- UIr2 (P63/mmc): r2SCAN energy of formation -0.62 eV per atom
- NiS5Si2 (P63/mmc): r2SCAN+rVV10 energy of formation -0.40 eV per atom
- thorium manganese antimonide (ThMn4Sb12) (Im-3): r2SCAN energy of formation -0.15 eV per atom
- Sr2YF7 (P-1): r2SCAN energy of formation -4.34 eV per atom
- platinum gallium silicide (PtGaSi2) (C2/m): r2SCAN energy of formation -0.34 eV per atom
- K2Ta3Br9 (C2/m): HSEsol energy of formation -1.31 eV per atom
- magnesium indium nitride (Mg3InN3) (Ima2): r2SCAN energy of formation -0.66 eV per atom
- BCo16Mn8Si7 (Fm-3m): r2SCAN energy of formation -0.41 eV per atom
- chromium gallium germanide (Cr2Ga7Ge) (R-3m): r2SCAN energy of formation -0.08 eV per atom
- barium dimolybdate (P21/c): r2SCAN energy of formation -2.46 eV per atom
- titanium vanadium sulfide (TiV2S7) (Pmmn): r2SCAN+rVV10 energy of formation -1.07 eV per atom
- Ta-Rh-Zn compound TaRhZn (P4/mmm): r2SCAN energy of formation -0.45 eV per atom